Calculated properties

Crystal & Symmetry & Method & Remark & Excess enthalpy over a mechanical mixture of Cm Cd$_{5}$ZnSe$_{4}$Te$_{2}$ and Cm Cd$_{5}$ZnS$_{4}$Te$_{2}$ [meV atom⁻¹] \\
\hline
monoclinic Cd$_{5}$ZnSe$_{2}$S$_{2}$Te$_{2}$ & Cm & WC & doubtful: it includes the strain energy of another functional's geometry & -0.285 \\
monoclinic Cd$_{5}$ZnSeS$_{3}$Te$_{2}$ & Cm & rev-vdW-DF2 & - & -1.033 \\